DFT results

Mo3P (I-42m) (-2.25% uniaxial strain along [001]) was studied in PET-OMat-S (machine-learned potential), where its strain energy equals 6.023 meV per atom and its tension-positive uniaxial stress equals -6.084 GPa.

Within SevenNet-0+D3(BJ) (machine-learned potential), tetragonal SiO2 (I41/amd) (-0.8% uniaxial strain along [100]) is found to have a strain energy of 0.705 meV per atom and a tension-positive uniaxial stress of -3.301 GPa.

hexagonal PbZnTe2 (P-6m2) (at 0.5 GPa) was studied in PBE+D3(BJ), where its average volume per atom equals 35 Å3/atom.

Within DFT-LDA, triclinic Sn3SeO6 (P-1) (remark: doubtful: it includes the strain energy of another functional's geometry) is found to have an enthalpy of formation of -1.1 eV atom⁻¹.

Ba2SnTiO6 (P4/mmm) (at 8 GPa) was studied in vdW-DF, where its average volume per atom equals 14 Å3/atom.

Within DFT (PBEsol), trigonal LaScMn2O6 (P-3m1) is found to have a theoretical bandgap energy of 0.0 eV.

Within r2SCAN meta-GGA, monoclinic CdSnGe2O7 (C2) is found to have an enthalpy of formation of -1.8 eV atom⁻¹.

M'-GdTaO4 was studied in DFT (PBEsol), where its shortest O nearest-neighbour distance equals 1.877 Å and its maximum first-shell O–neighbour separation r_max equals 1.988 Å.

OsAl2 (I4/mmm) (+0.8% biaxial strain in the (001) plane) was studied in DFT (PBE), where its lowest Γ-point phonon frequency excluding acoustic modes (imaginary reported as negative) equals 234.3 cm-1.

rhombohedral AgCoO2 (R-3m) was studied in MACE-MPA-0 (machine-learned potential), where its average volume per atom equals 11 Å3/atom.

trigonal PdCuAl2 (P-3m1) (on the lattice of AuCuAl2) was studied in EAM (force field) (remark: without LO-TO splitting), where its highest phonon wavenumber at q = 0 (without LO–TO splitting) equals 242 cm-1.

Within PET-OMat-S (machine-learned potential), trigonal S (P3121) is found to have an elastic modulus C44 of 0.83 GPa and a Voigt-Reuss-Hill Poisson ratio ν_VRH of 0.236. When S (amorphous, glassy) is measured, the Poisson's ratio is 0.379 (273 K).

Within TPSS, fcc Pt is found to have a density of states N(E) averaged over approximately EF ± 0.2 eV of 1.794 states/eV per atom and a mean Fermi velocity ⟨vF⟩ of 4.265 10⁵ m/s.

Within DFT-LDA, monoclinic Bi7As3 (Cm) (remark: without LO-TO splitting) is found to have a highest phonon wavenumber at q = 0 (without LO–TO splitting) of 216 cm-1.

Within GFN1-xTB (tight binding), CuAu-ordered GaAlAs2 (P-4m2) is found to have an average volume per atom of 23 Å3/atom.

Within DFT (PBEsol), Te2Ta2Se9 (Fdd2) is found to have a directional harmonic mean hole mass ⟨1/mh*⟩⁻¹ of 0.793 m_e.